Simulation summary

With PBEsol, we obtain for PbB2HfO6 (R-3) (remark: without LO-TO splitting) a highest phonon wavenumber at q = 0 (without LO–TO splitting) of 1233 cm^-1.